Simulation summary

At the DD-RSH-CAM level, Cr<sub>Ga</sub> in ordered Ga<sub>0.125</sub>Al<sub>0.875</sub>N (#8) (an ordered alloy) (remark: this method missed its lab check on levels) shows an emission bandwidth at room temperature for electron capture by a center of charge +1 of 0.75 eV.

According to rev-vdW-DF2//r2SCAN+rVV10, the reaction HF(g) → F(surface) + 1/2 H2(g) on F-adsorbed Cu(110) (θ = 16.7 F/nm², initially adsorbate-free surface) (0.72 nm² cell) (remark: r2SCAN+rVV10 missed its lab check; a rebuilt layer, which a real surface needn't reach) has a ΔE<sub>r</sub> averaged over coverage from 0 to this value of 0.07 eV.

At the r2SCAN+rVV10 level, one Mn atom on free-standing pristine monolayer 1H-WS2 (at the transition state for passing through) shows a structural deformation energy of the sheet of 4.28 eV.

At the RPBE//r2SCAN+rVV10 level, the reaction O-H* + MoCl5 → O-MoCl4* + HCl on TiN(111) ending in a complete oxygen layer at the would-be nitrogen sites, with every third O atom bonded to H (0.93 nm² cell) (remark: r2SCAN+rVV10 missed its lab check on barriers; the saddle may be that of another motion) shows a transition-state energy referenced to the reactants at infinite separation of 0.00 eV.

According to RPBE//rev-vdW-DF2, CH<sub>2</sub>CH<sub>2</sub>CCCHCHC(ads) → CHCH<sub>2</sub>CCCHCHC(ads) + H(ads) on the Ir(211) surface has an activation barrier relative to the adsorbed reactant of 0.31 eV.

According to HSE06-D3(BJ)//r2SCAN+rVV10, the reaction O-H* + AlEt3 → O-AlEt2* + C2H6 (AlEt3 = triethylaluminium) on SiOCH model surface of methylated a-SiO<sub>2</sub> (2.8 Si-CH<sub>3</sub>/nm², 1.4 OH/nm²) (1.45 nm² cell) (remark: not checked against measurements; one patch of a glass that a learned potential made; the slab may have a lower form) has a reaction energy from the separated reactants to the adsorbed products of -2.62 eV, an energy of the separated products relative to the separated reactants of -2.14 eV, a reaction energy from the separated reactants to the separated products, with the surface annealed of -2.38 eV and a desorption energy of the gaseous by-product of 0.48 eV.

According to PBEsol + Boltzmann transport with a constant mean free path, CaAg (Cmcm) (r2SCAN structure, axes a < c < b) (remark: not checked against measurements) has a transverse orbital magnetoresistance ratio averaged over three axes for field times mean free path of 100 T nm of 1.4 %, a transverse orbital magnetoresistance ratio averaged over three axes for field times mean free path of 1000 T nm of 37 %, a longitudinal orbital magnetoresistance Δρ/ρ at Bℓ = 100 T nm, averaged over three axes of 0.56 % and a longitudinal orbital magnetoresistance Δρ/ρ at Bℓ = 1000 T nm, averaged over three axes of 14 %.

According to r2SCAN meta-GGA, Mo self-diffusion along the Σ13 (431)[-111] symmetric tilt grain boundary in bcc Mo (remark: this method missed its lab check) has a Mo monovacancy formation energy of 1.79 eV and a Mo self-interstitial formation energy of 2.23 eV.

According to HSE06 on r2SCAN geometries, an O atom (bonded to 1 Ga and 3 Zn at 1.92 to 2.00 Å) in amorphous InGaZnO4 of low density (5.53 g/cm³) (defect-free, quenched sample 8) (remark: such values missed their lab check; a learned potential made the glass) has a ¹⁷O quadrupolar coupling constant C_Q of -1.50 MHz.

At the LDA on r2SCAN+rVV10 geometries level, N in place of O at the 180° domain wall on (010) in polar orthorhombic (Pca21) HfO2 (with the tetragonal pattern kept and the polar layers in register, charge -1, defect at (0.25, 0.75, 0.25) of the non-polar parent's cell, 3-fold O site, one defect per 106 Å² of wall, wall moving with oxygen staying in its cation tetrahedron) (remark: not checked against measurements) shows an activation energy for motion of an equal area of pristine domain wall of 0.377 eV.

According to HSE06 on r2SCAN+rVV10 geometries, polar orthorhombic Hf<sub>0.5</sub>Zr<sub>0.5</sub>O<sub>2</sub> (space group 29) with cation-site Bi at 18.8% and compensating O vacancies on 4.69% of the O sublattice (stress-free, one quasi-random Hf13Zr13Bi6O61 cell) (remark: not checked against measurements) has a theoretical bandgap (counting any defect levels) of 3.9 eV.

According to ωB97X-D3(BJ), gaseous W(CO)4(N2) (name: tetracarbonyl(dinitrogen)tungsten) has a largest C–W–N bond angle of 176 degrees.

At the BEEF-vdW + harmonic transition-state theory on rescaled rev-vdW-DF2 geometries and vibrations level, inward diffusion of O at the Ru/Si-terminated CsCl-type RuSi(110) surface (1.4 O atoms/nm², from its most stable site on the surface to that up to 2.15 Å deep) (remark: not checked against measurements) shows a base-10 logarithm of the rate constant in s⁻¹ at 200 °C of -23.7, a base-10 logarithm of the rate constant in s⁻¹ at 300 °C of -17.4 and a base-10 logarithm of the rate constant in s⁻¹ at 400 °C of -12.9.

According to transition-state theory on HSE06-D3(BJ)//r2SCAN+rVV10, the reaction H2Se(g) → SeH* + H* (dissociative adsorption) at two neighbouring rebonded atoms at a step's foot (bare Si and bare Si) on otherwise H-covered Si(001)-(2×1) with SB steps (rebonded) (4.73 nm² cell) (remark: r2SCAN+rVV10 missed its lab check on barriers) has a log10 of the rate in s⁻¹ per unoccupied site for gas-phase reactant at 1 Torr crossing the barrier at 600 °C of 4.5, a log10 of the rate in s⁻¹ per unoccupied site for gas-phase reactant at 1 Torr crossing the barrier at 800 °C of 4.2, a log10 of the rate in s⁻¹ per unoccupied site for gas-phase reactant at 1 Torr crossing the barrier at 1000 °C of 4.1, a log10 of the rate constant in s⁻¹ from the adsorbed state at 400 °C of 11.5, a log10 of the rate constant in s⁻¹ from the adsorbed state at 600 °C of 11.6 and a log10 of the rate constant in s⁻¹ from the adsorbed state at 800 °C of 11.6.

At the r2SCAN meta-GGA level, an O atom (of a hydroxyl; neighbours Zn at 2.01 Å (which has 4 O), In at 2.19 Å (6 O), Zn at 2.28 Å (5 O); H at 0.974 Å; 0.97 Å from the defect) at an O vacancy holding two H (charge +2; as one H on metal and a hydroxyl; the missing O was bonded to 2 Ga and 1 Zn; nearest metals Ga at 1.8 Å, Zn at 1.9 Å, Ga at 2.0 Å, Ga at 3.2 Å and Ga at 3.4 Å) in amorphous In-Ga-Zn oxide (In:Ga:Zn = 1:1:4) (remark: such values missed their lab check; a learned potential made the glass) shows a ¹⁷O quadrupolar coupling constant C_Q of -5.68 MHz and a η<sub>Q</sub> of 0.72.

At the LAK on r2SCAN geometries level, an O atom (bonded to 3 Ga; 2.69 Å from the defect) at an O vacancy holding one H (charge -1; as H on metal; the missing O was bonded to 1 In and 2 Ga; nearest metals Ga at 1.9 Å, Ga at 2.0 Å, In at 2.2 Å, In at 3.1 Å and Ga at 3.2 Å) in a-InGaO (In:Ga = 1:1) (remark: such values missed their lab check; a learned potential made the glass; it may ionize in a larger cell; metals trap two of the electrons, and in HSE06 such forms are almost never as stable as charge +1) shows a ¹⁷O quadrupolar coupling constant C_Q of 5.65 MHz.

At the r2SCAN+rVV10//rev-vdW-DF2 level, the decomposition CH<sub>2</sub>N(CH<sub>2</sub>)CHC* → CH<sub>2</sub>N(CH)CHC* + H* over Ni-terminated δ-Ni<sub>2</sub>Si(100), indexed with b < a < c (remark: not checked against measurements) shows a reaction energy for separately adsorbed reactants and products of 0.57 eV.

At the ωB97M-V//ωB97X-D3(BJ) level, gaseous BCl2I (name: dichloroiodoborane) shows an I 5p character of the orbital vacated on vertical ionization of 90 %, a Cl 3p character of the orbital vacated on vertical ionization of 9 % and a r.m.s. radius of the orbital that loses an electron on vertical ionisation of 1.7 Å.

At the r2SCAN meta-GGA level, Pd at the coincidence interface of Cu(111) with O-terminated α-quartz SiO2(0001) (one solute atom per 0.66 nm², matched at 4:1 surface cells, rotated by 0°, SiO2 strained by 2.8% and 2.8%) (remark: not checked against measurements; an idealized interface, with no sites tried inside the SiO2) shows a segregation energy at the most stable site, relative to a substitutional site in bulk Cu (negative = favorable segregation) of 0.01 eV.

According to rev-vdW-DF2, the In(acac)3 crystal (molecular crystal, space group P21/c, 4 formula units per primitive cell, hypothetical packing copied from the Cr analogue) has a density ρ of 1.618 g/cc, a lattice parameter (unique axis) of 7.478 Å and a lowest optical phonon frequency at q = 0 of 2 1/cm.

According to r2SCAN meta-GGA, Ag substituting for Ni at the Σ5 (310)[001] symmetric tilt grain boundary in CsCl-type NiAl (substituting on the most open Ni site, one solute atom per 0.78 nm²) (remark: not checked against measurements) has a segregation energy from substitutional solution in the NiAl bulk (negative when the solute is bound) of -0.82 eV.

At the r2SCAN+rVV10//rev-vdW-DF2 level, SiFI<sub>2</sub>* → SiFI* + I* on the Si-terminated NbSi<sub>2</sub>(10-12) surface (remark: not checked against measurements) shows a reaction energy for separately adsorbed reactants and products of -0.56 eV.

According to r2SCAN+rVV10, polar orthorhombic (Pca21) ZrO2 with Ti on 12.5% of the cation sites (stress-free, one quasi-random Zr28Ti4O64 cell, single domain, axis 1 the long one and 3 along the polarization as counted from fluorite) (remark: not checked against measurements) has an e<sub>33</sub> of -2.85 C m⁻², an e<sub>31</sub> of -4.27 C m⁻², an e<sub>32</sub> of -3.27 C m⁻², an e<sub>15</sub> of -0.55 C m⁻² and an e<sub>24</sub> of 0.67 C m⁻².

At the CCSD(T)//ωB97X-D3(BJ) level, Te⁻ production from gas-phase TeS by electron attachment with S atom loss (remark: not checked against measurements) shows a 0 K thermochemical threshold energy of 1.26 eV.

At the r2SCAN-D4//ωB97X-D3(BJ) level, the gas-phase dissociative ionization e⁻ + TiMe → Ti⁺ + CH3 + 2 e⁻ (remark: not checked against measurements) shows a 0 K thermochemical threshold energy of 8.89 eV.

At the HSE06 hybrid DFT level, a vacancy of O next to a vacancy of O in MgO (Fm-3m) (charge +1, spin 1/2, about D2h symmetry, nucleus: O with 6 Mg at 2.05 to 2.12 Å, 2.09 Å from the atom with the most spin, mean of 4 alike) shows a ¹⁷O Fermi contact term of -6.18 MHz, an anisotropic part b of the ¹⁷O hyperfine interaction (A∥ = a<sub>iso</sub> + 2b) of -1.66 MHz, a ¹⁷O nuclear quadrupole coupling e²Qq/h of -0.38 MHz, a quadrupolar asymmetry parameter η<sub>Q</sub> of 0.43, an atomic spin population (Voronoi partitioning) of 0.010 electrons and a N<sub>s</sub>↑ − N<sub>s</sub>↓ in the atom's PAW sphere of 0.001 electrons.

According to ωB97M-V//r2SCAN+rVV10, the etch reaction LiF(s) + CH4(g) → Li(CH3)(g) + HF(g) of bulk LiF (Fm-3m) (remark: only r2SCAN+rVV10 has a lab check's verdict) has a net reaction energy per atom removed of 5.51 eV.

At the transition-state theory on ωB97M-V//r2SCAN+rVV10 level, the reaction Hf(NMe2)4 → HfC8H24N4(H)* (in which the surface's O-H bond parts, with what it took from the surface in brackets; Hf(NMe2)4 = tetrakis(dimethylamido)hafnium) at a full inhibitor layer of methanethiol (bound by MeSH + OH* → CH3S* + H2O; 3.3 per nm²) on amorphous HfO<sub>2</sub> with 6.7 OH per 100 Å² of surface (1.19 nm² cell, gas at 10 Pa) (remark: not checked against measurements; from a constrained structure, not a true saddle; one patch of a glass that a learned potential made; the product can fall back, so it assumes a further step that takes 1 s; with estimated vibrations) shows a common logarithm of the net per-site reaction rate in s⁻¹ at 150 °C, competition from other reactions ignored of -0.4, a common logarithm of the net per-site reaction rate in s⁻¹ at 250 °C, competition from other reactions ignored of -4.3 and a common logarithm of the net per-site reaction rate in s⁻¹ at 350 °C, competition from other reactions ignored of -6.9.

According to r2SCAN+rVV10, an unsupported (001) nanosheet comprising 6 cationic layers of orthorhombic Pca21-HfO<sub>2</sub> (polar axis c, 1×2 cell, with 2 × (OH⁻ added on the positive face and H⁺ added on the negative face), doped with 2 Sc for Hf and 1 O vacancy per 52 Å² cell, dopants in the outermost cation layer at the polarization's positive face) (remark: this method missed its lab check) has a segregation energy from the film's middle (negative if favorable) of -0.056 eV per Sc.

At the transition-state theory on rev-vdW-DF2//r2SCAN+rVV10 (no better than guessing on published processes) level, the initial uptake of bis(cyclopentadienyl)dimethylhafnium with no inhibitor on a-MoO<sub>3</sub> (4.1 OH/nm², model of Mo native oxide) vs. a-SiO<sub>2</sub> (4.1 OH/nm²) (precursor at 10 Pa) (remark: this method missed its lab check on sticking probabilities; first steps on ideal surfaces, not a film's selectivity; one patch of a glass that a learned potential made; the slab has a lower form; this approach missed its lab check on selectivity; uptake on oxidised Mo may be too high) shows a lg of the uptake rate on surface-oxidised Mo relative to that on SiO<sub>2</sub>, at 150 °C of 0.0, a lg of the uptake rate on surface-oxidised Mo relative to that on SiO<sub>2</sub>, at 250 °C of 0.1 and a lg of the uptake rate on surface-oxidised Mo relative to that on SiO<sub>2</sub>, at 350 °C of 0.4.

According to TASK, an O vacancy near the interface of SiO2 on the polar faces of GaN (4.1 Å into the amorphous SiO2 from interface 2, the N face, (000-1), of GaN against SiO2, at a site bonded to 2 Si) (remark: one site in one model; shallow levels aren't counted) has a q(E<sub>F</sub> = E<sub>VBM</sub>), GaN of 2 e and a stable defect charge state at E<sub>F</sub> = E<sub>C</sub> of GaN of 0.00 e.

At the one-shot HSE06 on r2SCAN+rVV10 orbitals and geometries level, an unsupported (111) nanosheet comprising 5 cationic layers of orthorhombic Pca21-Hf<sub>0.5</sub>Zr<sub>0.5</sub>O<sub>2</sub> (polar axis c, Hf and Zr in alternate planes, with 1 H2O taken up on each face and 1 × (H⁺ taken off on the positive face and H⁺ added on the negative face) per 45 Å² cell) (remark: this method missed its lab check; sensitive to the arrangement of H; the k-mesh can miss a band edge) shows a bulk-referenced ionization potential of the positively polarized surface of 7.72 eV and an ionisation potential from the bulk valence band maximum at the negatively polarised face of 7.04 eV.